First-principles data

Calculations on a Hf atom (in C6H18HfN3OZn; bonded to O and 3 N) of the adsorbed product of the step Zn-O-H* + Hf(NMe2)4 → Zn-O-Hf(NMe2)3* + HNMe2 (earlier: ZnMe2 binds at O-H and loses Me as CH4, then H2O replaces the grafted group's Me with OH, releasing CH4) on OH-terminated α-cristobalite SiO2(101) bearing 4.9 single Si–OH groups per square nanometer (adsorbate coverage of 0.61 per nm²) with r²SCAN ΔSCF on r²SCAN+rVV10 geometries (remark: not checked against measurements; the product may have lower forms; less sure for a transition metal in a compound) yield a core-level Hf 4f7/2 binding-energy shift (relative to Hf bonded to 4 N in gaseous Hf(NMe2)4) of 0.86 eV, an initial-state part of the Hf 4f7/2 shift (relative to Hf bonded to 4 N in gaseous Hf(NMe2)4) of 1.21 eV and a final-state (screening) part of the Hf 4f7/2 shift (relative to Hf bonded to 4 N in gaseous Hf(NMe2)4) of -0.35 eV.
With r²SCAN ΔSCF on r²SCAN+rVV10 geometries, we obtain for a surface Hf atom (bonded to 6 O, and to N of the adsorbate; 1.5 Å below the adsorbate-free surface's top heavy atom) beside intact adsorbed SiMe3(NHSiMe3) on surface-hydroxylated m-HfO2(-111) (2.3 OH_t and 2.3 OH_br per nm²) (adsorbate coverage of 0.76 per nm²) (remark: its lab check passed, but had no case like this; less sure for a transition metal in a compound) a core-level Hf 4f7/2 binding-energy shift (relative to the substrate's own line) of 0.14 eV, an initial-state part of the Hf 4f7/2 shift (relative to the substrate's own line) of 0.12 eV and a final-state (screening) part of the Hf 4f7/2 shift (relative to the substrate's own line) of 0.02 eV.
Calculations on a Hf atom (in C6H18HfN3; bonded to 3 N, and to 2 N of the surface) of the adsorbed product of the step N-H* + Hf(NMe2)4 → N-Hf(NMe2)3* + HNMe2 on a-Si3N4 with 4.3 NH2/nm² and 4.3 NH/nm² (adsorbate coverage of 0.86 per nm²) with r²SCAN ΔSCF on r²SCAN+rVV10 geometries (remark: not checked against measurements; one small patch, and a learned potential made the glass; the surface is metastable, as it has a lower form; the product may have lower forms; less sure for a transition metal in a compound) yield a core-level Hf 4f7/2 binding-energy shift (relative to Hf bonded to 4 N in gaseous Hf(NMe2)4) of -0.43 eV, an initial-state part of the Hf 4f7/2 shift (relative to Hf bonded to 4 N in gaseous Hf(NMe2)4) of 0.54 eV and a final-state (screening) part of the Hf 4f7/2 shift (relative to Hf bonded to 4 N in gaseous Hf(NMe2)4) of -0.97 eV.
Calculations on a Hf atom (bonded to 4 I, and to 3 O of the surface) of intact adsorbed HfI4 on clean (0001) face of Al2O3 in the alpha phase (adsorbate coverage of 0.73 per nm²) with PBEsol ΔSCF on r²SCAN+rVV10 geometries (remark: not checked against measurements; at best metastable, as a reacted form is lower; less sure for a transition metal in a compound) yield a core-level Hf 4f7/2 binding-energy shift (relative to Hf bonded to 4 I in gaseous HfI4) of -0.89 eV.